Computed values

Formula & Case & Method & Remark & Isotropic ⁵⁵Mn hyperfine coupling a [MHz] & Axial ⁵⁵Mn hyperfine coupling b (A∥ = a + 2b) [MHz] \\
\hline
Ga1 N1 & $\mathrm{Sc_{Ga}}$–$\mathrm{Mn_{Ga}}$ complex, charge +2, spin 1, about Cs symmetry, nucleus: Mn with 4 N at 1.78 to 1.81 Å, part of the defect and with the most spin & PBEsol on HSE06 geometries & transition-metal guests' couplings missed their lab check; the orbital term is left out, and may be large & -83.6 & -6.39 \\